{"compound": "Ca(NH3)2(BH4)2", "space_group": "Pbcn, orthorhombic", "method": "r2SCAN+rVV10", "remark": "without LO-TO splitting", "top optical phonon [cm⁻¹]": 3542}